First-principles data

alpha-cristobalite SiO2 (101) surface, single silanol coverage 4.9 /nm², reaction O-SiMe3* + Al2Me6 → O-Al2Me5* + SiMe4 (inhibitor's displacement; following O-H* + SiMe3(NMe2) → O-SiMe3* + HNMe2; the grafted Si is bonded to one O of the surface), 1.63 nm² cell | rev-vdW-DF2//r²SCAN+rVV10 (remark: not checked against measurements) | adsorption energy before reaction (negative if bound): -0.70 eV | reaction energy ΔE, separated reactants → separated products: -0.39 eV | reaction energy ΔE, separated reactants → separated products, at the most favorable site found: -0.70 eV | reaction energy ΔE, separated reactants → adsorbed products (before desorption): -0.85 eV | energy of desorption of the gaseous product: 0.46 eV